Calculated properties

Crystal  Space group  Case  Theory  Remark  Result
Ca₂SiSe₄  Ama2  -  r2SCAN+rVV10  -  vibrational Helmholtz energy A_vib at 50 K 32 meV per atom; vibrational Helmholtz energy A_vib at 100 K 27 meV per atom; vibrational Helmholtz energy A_vib at 200 K 5 meV per atom; vibrational Helmholtz energy A_vib at 298 K -27 meV per atom; vibrational Helmholtz energy A_vib at 600 K -167 meV per atom; vibrational Helmholtz energy A_vib at 1000 K -412 meV per atom
Ca2NbWO6  P21/c  at 600 K  r2SCAN+U  -  cubic anharmonic force as a percentage of the harmonic force at classical thermal displacements 22; percentage share of four-phonon interactions in the scattering of heat-conducting phonons 15; percent of lattice heat conduction due to interband phonon tunneling 26
orthorhombic ruthenium ditelluride  -  -  HSE06 + SOC  -  ratio of electrical conductivity to relaxation time at 600 K without doping 0.00047 ×10¹⁸ per Ω m s; ratio of electrical conductivity to relaxation time at 900 K without doping 0.023 ×10¹⁸ per Ω m s
BaSrTi₂N₄  P4mm  -  r2SCAN  -  specific isochoric heat capacity c_v at T = 298 K 0.414 J g⁻¹ K⁻¹
Li₃Ga(BO₃)₂  P1̄  -  r2SCAN  -  highest polar LO phonon frequency 1477 cm⁻¹
Ba2WMoO8  I-4  -  r2SCAN  signs depend on the cell's orientation  e14 component of the piezoelectric stress tensor 0.01 C/m²; e15 component of the piezoelectric stress tensor -0.01 C/m²; e31 component of the piezoelectric stress tensor 0.01 C/m²; e36 component of the piezoelectric stress tensor -0.01 C/m²
CuGaTeS  Cc  valence-band holes  r2SCAN + SOC  The undoped crystal's own electrons and holes change the coefficient by 10 μV/K or more up to 10¹⁸ per cm³ at 900 K, and the second set's often at heavier doping and lower temperature too. Those values hang on the gap, and on giving electrons and holes the same relaxation time. r2SCAN usually makes a gap too narrow. HSE06 gives these bands a gap of 1.55 eV  maximum S²σ/τ at 300 K for abs(S) ≥ 100 μV/K 5.2 ×10¹⁰ W/(m K² s)
La2ZnS4  Pnma  -  r2SCAN+rVV10  without LO-TO splitting  top zone-centre optical mode 342 cm⁻¹